- OH-terminated amorphous HfO2 (6.7 OH nm⁻²), N atom (in C6H17HfN2O; bonded to 2 C and Hf; one of 2 alike) of the adsorbed product of the step O-Hf(NEtMe)3* + H2O → O-Hf(NEtMe)2(OH)* + HNEtMe (earlier: Hf(NEtMe)4 binds at O-H and loses NEtMe as HNEtMe), surface coverage 0.84 nm⁻²: r2SCAN+rVV10 (remark: one small patch, and a learned potential made the glass; the product may have lower forms) shortest bond length N-C 1.45 Å, longest bond length N-C 1.46 Å, bond length N-Hf 2.04 Å, height above the adsorbate-free surface's top heavy atom 1.4 Å
- bare Si0.5Ge0.5(100), with buckled dimers (p(2×2)), N atom (in C2H6N; bonded to 2 C, and to Si of the surface) of reacted Sn(NMe2)4 (split into C6H18N3Sn (on Ge and Si) and C2H6N (on Si)), coverage 0.82 per nm²: r2SCAN+rVV10 (remark: one random arrangement of the alloy; other products may be lower) shortest bond length N-C 1.45 Å, longest bond length N-C 1.46 Å, bond length N-Si (to the surface) 1.74 Å, height above the adsorbate-free surface's top heavy atom 1.2 Å